At the N12-SX level, NiK₃O₂ (space group P4₂/mnm) shows a calculated band gap of 3.04 eV.
At the SCAN+rVV10 level, Mo₃ZrS₅Te₃ (space group P3m1) shows a calculated band gap of 0.00 eV.